Calculated properties

formula  case  theory  remark  transition-state energy relative to that on the clean surface, both referenced to the gas phase [eV]
reaction Al(CH3CH(CH2)CH3)3* → Al(CH3CH(CH2)CH3)2* + CH3CH(CH2)CH3* on Al/Ni-terminated NiAl(110) precovered with 2.4 Me-amd per nm²  1.64 nm² cell, Me-amd: N,N'-dimethylacetamidinate  RPBE//rev-vdW-DF2  the layer rearranges into a higher form than its reference, and a lower one may exist; it binds differently on the clean surface  3.58
CH3CH(CH3)OH(ads) → CH3CH(CH3)O(ads) + H(ads) on acetylacetonate-covered Ru(0001) (2.5 ligands/nm²)  1.59 nm² cell, acac: acetylacetonate  rev-vdW-DF2  this method missed its lab check on clean surfaces' barriers; the barrier may be too high, as the path starts above the reactants' lowest state; the clean surface's cell may differ in width  0.25
CH3CH2OH(ads) → CH3CH2O(ads) + H(ads) on acetylacetonate-covered Rh(111) (1.9 ligands/nm²)  1.57 nm² cell, acac: acetylacetonate  optB88-vdW//rev-vdW-DF2  the same calculation in rev-vdW-DF2 missed its lab check on clean surfaces' barriers; the barrier may be too high, as the path starts above the reactants' lowest state; the clean surface's cell may differ in width  -0.01
chd* → cyclo[CH2CHCHCHCHCH]* + H* over molybdenum (110) precovered with 2.7 CH2CHCH2 adsorbates per nm²  1.12 nm² cell, chd: 1,3-cyclohexadiene  RPBE//rev-vdW-DF2  the layer rearranges into a higher form than its reference, and a lower one may exist  1.12
splitting of surface-bound MoO2Cl2 into adsorbed MoO2Cl and one chlorine adatom on the silicon-terminated (110) face of Mo3Si precovered with 5.9 iodine atoms per square nanometer  1.35 nm² surface supercell  optB88-vdW//rev-vdW-DF2  the same calculation in rev-vdW-DF2 missed its lab check on clean surfaces' barriers; the barrier may be far too high, as the path may not begin at the reactant's lowest pose; the layer rearranges into a higher form than its reference, and a lower one may exist; it binds differently on the clean surface  3.06
the reaction Ir(MeCp)(cod)* → Ir(cyclo[CCH2CH2CHCHCH2CH2CH])(MeCp)* + H* on Ir(111) precovered with 5.6 CO per nm²  1.61 nm² cell, cod: 1,5-cyclooctadiene  RPBE//rev-vdW-DF2  the clean surface's value is doubtful  0.41
dissociation step Ru(CO)4(a) → Ru(CO)3(a) + CO(a) on the Al-terminated RuAl(100) slab with extra Al preadsorbed at an areal density of 14.9 nm⁻²  1.07 nm² surface supercell  r2SCAN+rVV10//rev-vdW-DF2  the same calculation in rev-vdW-DF2 missed its lab check on clean surfaces' barriers; the layer is metastable; the clean surface's value is doubtful  -0.65
SiH3Cl* → SiH3* + Cl* on the Si-terminated TaSi2(10-12) surface with 3.9 N(CH3)2/nm² preadsorbed  1.53 nm² surface supercell  RPBE//rev-vdW-DF2  the layer rearranges into a higher form than its reference, and a lower one may exist; it binds differently on the clean surface  2.13
reaction Ni(CH2CHCH2)(Cp)* → Ni(CH2CHCH)(Cp)* + H* on Ni/Si-terminated NiSi(111) precovered with 2.6 N(CH3)2 per nm²  1.16 nm² surface supercell  r2SCAN+rVV10//rev-vdW-DF2  the same calculation in rev-vdW-DF2 missed its lab check on clean surfaces' barriers; the layer rearranges into a higher form than its reference, and a lower one may exist; the barrier may be too low, as DFT didn't follow the whole path; it binds differently on the clean surface  0.73
surface reaction W(CH3)6(ad) → W(CH2)(CH3)5(ad) + H(ad) on the Si termination of tetragonal WSi2(112) in the presence of preadsorbed Si (14.5 atoms per nm²)  1.24 nm² surface supercell  r2SCAN+rVV10//rev-vdW-DF2  the same calculation in rev-vdW-DF2 missed its lab check on clean surfaces' barriers; the search may have missed a lower arrangement of the layer; a lower path, on which other bonds change too, may exist; the barrier may be too low, as DFT didn't follow the whole path; it binds differently on the clean surface; the clean surface's value is doubtful  1.28
reaction SiH3N(CH3)2* → SiH2N(CH3)2* + H* on Si-terminated MnP-type RhSi(011) (axes b < a < c) precovered with 3.8 CH2CHCH2 per nm²  1.58 nm² surface supercell  RPBE//rev-vdW-DF2  the layer has a lower arrangement that the search missed; the layer rearranges into a higher form than its reference, and a lower one may exist  0.85
reaction SiH2I2* → SiHI2* + H* on Si-terminated IrSi(011) (axes b < a < c) precovered with 2.5 CH2CHCH2 per nm²  1.57 nm² surface supercell  RPBE//rev-vdW-DF2  it binds differently on the clean surface  0.87
reaction Mo((CH3)3CN)2(N(CH3)2)2* → Mo((CH3)3CN)(N(CH3)2)2* + (CH3)3CN* on Si-terminated tetragonal MoSi2(112) precovered with 2.4 N(CH3)2 per nm²  1.65 nm² surface supercell  optB88-vdW//rev-vdW-DF2  the same calculation in rev-vdW-DF2 missed its lab check on clean surfaces' barriers; the surface itself rearranges; the layer rearranges into a higher form than its reference, and a lower one may exist; the clean surface was searched harder than the layer; it binds differently on the clean surface; the clean surface's value is doubtful  1.00
reaction Cu(hfac)(cod)* → Cu(cyclo[CCH2CH2CHCHCH2CH2CH])(hfac)* + H* on Al-terminated θ-CuAl2(001) precovered with 15.9 Al per nm²  1.83 nm² cell, cod: 1,5-cyclooctadiene, hfac: hexafluoroacetylacetonate  optB88-vdW//rev-vdW-DF2  the same calculation in rev-vdW-DF2 missed its lab check on clean surfaces' barriers; the surface itself rearranges; the clean surface was searched harder than the layer; it binds differently on the clean surface  0.35